Task: estimate the r²SCAN result for the (0001) facet of Mg2Ti3Ga2C2 (P-3m1) (slab: large).
Answer: adsorption energy of Cl by r2SCAN -1.91 eV, adsorption energy of OH by r2SCAN -1.85 eV and adsorption energy of Cl less that of OH by r2SCAN -0.05 eV

Task: estimate the r²SCAN result for Mg2Cu3Be (P4332) (slab: large).
Answer: adsorption energy of Cl by r2SCAN -2.04 eV, adsorption energy of OH by r2SCAN -1.61 eV and adsorption energy of Cl less that of OH by r2SCAN -0.44 eV

Task: estimate the r²SCAN result for the (001) facet of Cr2Al (I4/mmm) (slab: large).
Answer: adsorption energy of Cl by r2SCAN -2.09 eV, adsorption energy of OH by r2SCAN -1.24 eV and adsorption energy of Cl less that of OH by r2SCAN -0.86 eV

Q: What does r²SCAN give for the (010) facet of Mg4MnTaN6 (Cm)?
A: The adsorption energy of Cl by r2SCAN is -0.96 eV.

Q: What does r²SCAN give for m-Ni4B3 (slab: large) (remark: −1.15 eV and −1.49 eV on other faces)?
A: The adsorption energy of Cl by r2SCAN is -1.46 eV.

Q: What does r²SCAN give for the (110) facet of CsCl-type CoAl (slab: large)?
A: The adsorption energy of Cl by r2SCAN is -1.41 eV.

Task: estimate the r²SCAN result for the (010) facet of Mg3In3Bi (Cmmm) (slab: large).
Answer: adsorption energy of Cl by r2SCAN -0.98 eV

Task: estimate the r²SCAN result for the (102) facet of CuAl3 (P4/mmm) (slab: large).
Answer: adsorption energy of Cl by r2SCAN -1.26 eV

Q: What does r²SCAN give for the (001) facet of MgTiCu (P4/nmm) (slab: large)?
A: The adsorption energy of Cl by r2SCAN is -2.07 eV, the adsorption energy of OH by r2SCAN is -1.49 eV and the adsorption energy of Cl less that of OH by r2SCAN is -0.59 eV.

Q: What does r²SCAN give for the (0001) surface of Mg13Cu15Be5 (P3m1) (slab: large)?
A: The adsorption energy of Cl by r2SCAN is -1.98 eV, the adsorption energy of OH by r2SCAN is -1.90 eV and the adsorption energy of Cl less that of OH by r2SCAN is -0.09 eV.

Task: estimate the r²SCAN result for the (010) facet of Ni2Al5Ge (P21/m) (slab: large).
Answer: adsorption energy of Cl by r2SCAN -1.66 eV, adsorption energy of OH by r2SCAN -1.19 eV and adsorption energy of Cl less that of OH by r2SCAN -0.47 eV

Q: What does r²SCAN give for the (0001) surface of Mg32InBi26 (P-31m) (slab: large)?
A: The adsorption energy of Cl by r2SCAN is -1.25 eV.

Task: estimate the r²SCAN result for the (0001) surface of ZnAl2 (P-3m1).
Answer: adsorption energy of Cl by r2SCAN -0.90 eV